Simulation summary

compound & symmetry & functional & CIELAB lightness L* & a* (CIELAB colour) & b* & metric chroma C*$_{ab}$ \\
\hline
Cu$_{9}$Zn$_{2}$Ga & P4/mmm & DFT (r2SCAN) & 86 & 9 & 13 & 16 \\
Sc2MgIr3 & Cmmm & DFT (r2SCAN) & 79 & 2 & 13 & 13 \\
Cs$_{2}$Pd$_{2}$Au & R$\bar{3}$m & r2SCAN+rVV10 & 67 & 2 & 6 & 6 \\
Pd$_{8}$GaBi$_{2}$ & C2/m & DFT (r2SCAN) & 81 & 1 & 5 & 5 \\